{"compound": "thermal ALD of NiSi on Ni/Si-terminated NiSi(010) (axes b < a < c) from NiCl2, then SiH2I2", "system": "doses: 10 Pa for 2 s then 100 Pa for 10 s, with 5 s purges", "method": "a mean-field microkinetic model on r2SCAN+rVV10//rev-vdW-DF2 (worse than guessing on published processes)", "remark": "this model missed its lab check; growth may be false or begin too cold, as the functionals may put it too far downhill; growth from the precursor alone may be false; some by-products' volatility is assumed; saturation is unsure, as dense layers rebuild the surface; unlimited, CVD-like growth from an endless supply of gas, off the film's composition; the amount may depend on the film's assumed reach", "net Ni growth per cycle (400 °C) [atoms/nm²]": 31, "net Si growth per cycle (400 °C) [atoms/nm²]": 62}